Simulation summary

Sc$_6$CN$_2$ in No. 12, (100) slab; r2SCAN; surface energy 1.3 J/m²
ZrFeAl in No. 74; r2SCAN; formation energy -0.4 eV per atom
beta-Mn2V2O7 in C2/m; r²SCAN+U; swelling on filling with Li 3.0 %; mean voltage on filling with Li 1.93 V; energy above rivals once filled with Li 97 meV per atom; Li atoms taken up per formula unit 2; mean binding energy of Li in the voids 1.93 eV
zinc-blende SiC, interstitial silver atom; r²SCAN, against HSE06's band edges; defect's deepest level, from the nearer band edge 0.43 eV